Calculated properties

Q: What does r2SCAN-D4/SMD//B3LYP-D4 give for the aqueous cleavage of the Ti-N bond of Ti(OOH)(OH)2-NHTi(OH)3 (a cluster model of titanium nitride in peroxide) by H2O2 (keeping its O-O bond) (microsolvated by 3 extra waters, 1 mol/L etchant, metal binds the entering ligand first) (remark: this method missed its lab check; in ωB97M-V/SMD it lies below a neighboring minimum, so is no barrier from that side; includes the metal's uptake of water; the metal may hold too few waters; forms with a further bridge, which can be much lower, were left out)?
A: The relative free energy of the second transition structure (H transfer) at 25 °C, with the sum of the isolated reactants set to zero is -8.7 kJ/mol.

Q: What does PBEsol give for the type A step edge (close-packed, square-microfaceted) on the titanium-terminated (111) face of titanium nitride (TiN) (Fm$\bar{3}$m, #225) (stepped (112) surface, 6.9 Å terraces separated by unreconstructed monolayer-high steps, edge termination favored by PBEsol at the middle of the chemical potential range, least coordinated site N with 3 neighbors, 1.3 N atoms per period above the bulk-plus-terrace count)?
A: The reduction in step energy per period due to relaxation is 1063 meV, the total coordination deficit per step period relative to the terraces (r$_{cut}$ = 2.53 Å) is 0.00, the periodicity L along the step direction is 2.98 Å and the height difference between adjacent terraces is 2.43 Å.

Task: estimate the transition-state theory with Eckart tunneling on r2SCAN-D4//ωB97X-D3(BJ) result for the gas-phase protolysis Sn(CH3)4 + HBr → Sn(CH3)3Br + CH4 (remark: the same calculation in ωB97M-V missed its lab check on rates).
Answer: log10(k$_{∞}$/cm³ molecule⁻¹ s⁻¹) at 100 °C -20.6, log10(k$_{∞}$/cm³ molecule⁻¹ s⁻¹) at 200 °C -19.0, log10(k$_{∞}$/cm³ molecule⁻¹ s⁻¹) at 300 °C -17.9 and log10(k$_{∞}$/cm³ molecule⁻¹ s⁻¹) at 400 °C -17.1

Q: What does collision-limit rate theory on CCSD(T)//ωB97X-D3(BJ) give for the gas-phase proton-transfer reaction InCl$_{3}$ + H$_{2}$O$_{2}$ → In(OOH)Cl$_{2}$ + HCl (remark: the same calculation in ωB97M-V missed its lab check on rates; no saddle was found, and the real rate may be far lower)?
A: The log10 of the upper-bound bimolecular rate constant in cm³/(molecule·s) at 100 °C (high-pressure limit) is -19.5, the log10 of the upper-bound bimolecular rate constant in cm³/(molecule·s) at 200 °C (high-pressure limit) is -17.4, the log10 of the upper-bound bimolecular rate constant in cm³/(molecule·s) at 300 °C (high-pressure limit) is -15.9 and the log10 of the upper-bound bimolecular rate constant in cm³/(molecule·s) at 400 °C (high-pressure limit) is -14.9.

Q: What does HSE06 on r2SCAN+rVV10 geometries give for AlN in the flat-layer P6_3/mmc-type hexagonal structure (planarity imposed), with B on 16.7% and Lu on 16.7% of cation sites (fully relaxed Al$_{32}$B$_{8}$Lu$_{8}$N$_{48}$ supercell, one special quasi-random structure) (remark: not checked against measurements)?
A: The energy relative to the wurtzite-type (B4) structure is 219.1 meV per formula unit.

Q: What does harmonic transition-state theory on r2SCAN+rVV10//rev-vdW-DF2 give for the reaction SiH2I2* → SiH2I* + I* on Si-terminated PtSi(011) (axes b < a < c) precovered with 4.4 PF3 per nm² (1.58 nm² cell) (remark: the same calculation in rev-vdW-DF2 missed its lab check on clean surfaces' barriers; the layer has a lower arrangement that the search missed; the surface itself rearranges; the layer rearranges into a higher form than its reference, and a lower one may exist; the search may have missed a lower arrangement of the layer; any barrier to entering the layer is left out)?
A: The log10 of the probability of reaction per impinging gas molecule at 300 °C, provided the layer does not block it is -5.9.

Task: estimate the HSE06 on r2SCAN geometries result for an O atom (bonded to 3 Ga at 1.86 to 2.09 Å) in amorphous In-Ga-O with In:Ga = 1:5 (quenched, defect-free, sample ID 3) (remark: such values missed their lab check; a learned potential made the glass).
Answer: ¹⁷O quadrupolar coupling constant C_Q 3.78 MHz

Task: estimate the LAK on r2SCAN geometries result for cubic BN (F-43m) with Ge/(Ge+N) = 3.12% (2.7×10²¹ cm⁻³) (periodically repeated neutral impurity with 3m point symmetry, at the pure host's r2SCAN lattice constants, SOC not included) (remark: not checked against measurements; another form is close in energy, and other methods may prefer it; other states lie between the host-like edges).
Answer: calculated Δ(E$_{C}$ − E$_{V}$) on doping for the host-like band edges 0.412 eV

Task: estimate the HSE06 result for the carbon interstitial (C$_\text{i}$) in ordered GeSe$_{0.25}$S$_{0.75}$ (P$\bar{1}$, #2) (chemically ordered alloy, elemental reservoirs (Δμ$_{i}$ = 0 for all species)) (remark: a lower state may be missing; not checked against measurements).
Answer: E$_{form}$ (E$_{F}$ at midgap) 3.03 eV, thermodynamically stable charge state at E$_{F}$ = E$_{VBM}$ + E$_{g}$/2 -2 e, formation energy (charge +2, Fermi level at VBM) 2.63 eV, formation energy (charge +1, Fermi level at VBM) 3.01 eV, formation energy (charge 0, Fermi level at VBM) 3.42 eV and formation energy (charge -2, Fermi level at VBM) 4.67 eV

Q: What does LC-ωPBE-D3(BJ)/SMD//B3LYP-D4 give for hydrated HF and H$_{3}$O⁺ cleaving the Ge-Ge bond of Ge(OH)$_{3}$-GeH$_{3}$, a cluster model of Ge (3 more waters included explicitly, 1 mol dm⁻³ etchant with its components already associated, proceeds associatively) (remark: this method missed its lab check; ωB97M-V's barriers for Ge and SiGe are far above those from measured etch rates)?
A: The activation free energy at 25 °C (largest rise from the reactants or any earlier minimum) is 195.3 kJ/mol and the common logarithm of the transition-state theory (TST) rate per bond per second with 1 molar pre-associated etchant at 25 °C is -21.4.

Task: estimate the HSE06 result for the hydrogen interstitial paired with titanium at the aluminum position (H$_\text{i}$–Ti$_\text{Al}$) in aluminum nitride (AlN) (charge -1, spin 1/2, about Cs symmetry, nucleus: N with 3 Al at 1.85 to 1.86 Å and 1 Ti at 2.13 Å, 2.13 Å from the atom with the most spin).
Answer: p-projected spin magnetization within the atom's PAW sphere 0.003 electrons

Q: What does PBEsol on rescaled r2SCAN geometries give for the I–vacancy complex in aluminum (Al) (Fm$\bar{3}$m, #225) (equilibrated vacancies, P_HI = P_H$_{2}$ = 1 bar, provided no compound phase forms) (remark: not checked against measurements)?
A: The common logarithm of the equilibrium I-to-host atom ratio in solid solution at 100 °C is -38.3, the common logarithm of the equilibrium I-to-host atom ratio in solid solution at 400 °C is -23.4 and the common logarithm of the equilibrium I-to-host atom ratio in solid solution at 800 °C is -16.4.

Q: What does r2SCAN give for Cu substituting for Mo at the coincidence interface of tetragonal MoSi2(110) with Ti(0001) (one solute atom per 0.71 nm², matched at 4:9 surface cells, rotated by 0.1°, Ti strained by 2.8% and 2.5%) (remark: this method missed its lab check; an idealized interface, with no sites tried inside the Ti; the conductor would break within itself first)?
A: The Rice-Wang ΔW$_{sep}$ per solute, solute retained on the cleaved Ti surface (< 0 embrittling) is 1.25 eV and the change in ideal work of separation per area, solute remaining on the Ti surface is 0.28 J/m².

Q: What does HSE06 ΔSCF on r2SCAN+rVV10 geometries give for a Zn atom (bonded to 5 O and Sn of the surface) of the adsorbed product of the step O-H* + O-ZnEt* → (O)2Zn* + C2H6 (earlier: ZnEt2 binds at O-H and loses Et as C2H6) on rutile SnO$_{2}$(110) hydroxylated to 4.7 terminal OH and 4.7 bridging OH per nm² (surface coverage 0.78 nm⁻²) (remark: its lab check passed, but had no case like this; its calibration, in a metal, may not carry over; the product may have lower forms)?
A: The Zn 2p3/2 BE (vs. E$_{vac}$ of the adsorbate-free surface, one-point calibration to experiment) is 1028.06 eV.

Task: estimate the PBEsol on HSE06 geometries result for the hydrogen interstitial paired with hafnium at the aluminum position (H$_\text{i}$–Hf$_\text{Al}$) in alpha-aluminum oxide (charge +1, spin 1/2, about C1 symmetry, nucleus: Al with 6 O at 1.89 to 1.93 Å and 1 H at 1.93 Å, 1.93 Å from the atom with the most spin) (remark: this charge is never the stable one; the isotropic part lacks core polarization).
Answer: ²⁷Al Fermi contact coupling A$_{iso}$ -10.6 MHz and ²⁷Al dipolar hyperfine coupling b (A$_{∥}$ = a$_{iso}$ + 2b) 0.92 MHz

Q: What does PBEsol on HSE06 geometries give for an O vacancy (charge 0; 4.5 Å into the amorphous HfO2 from the SiO2/HfO2 interface nearest the channel's upper face; nearest its centre are Hf at 1.8 Å, Hf at 1.9 Å and O at 2.2 Å) in a stack of HfO2/SiO2 on Si(001) (remark: atoms' shifts narrowly missed their lab check; one small model of the interface)?
A: The defect-induced initial-state Hf 4f core-level shift for one atom 1.8 Å from the defect center is -0.45 eV, the defect-induced initial-state Hf 4f core-level shift for one atom 1.9 Å from the defect center is -0.23 eV, the defect-induced initial-state O 1s core-level shift for one atom 2.2 Å from the defect center is -0.02 eV, the defect-induced initial-state Hf 4f core-level shift for one atom 2.3 Å from the defect center is -0.39 eV, the defect-induced initial-state O 1s core-level shift for one atom 2.3 Å from the defect center is 0.21 eV and the mean defect-induced chemical shift of the oxygen 1s binding energy (initial state, 2 atoms, lower-valued of 2 environments at 2.8 Å from the defect centre) is -0.05 eV.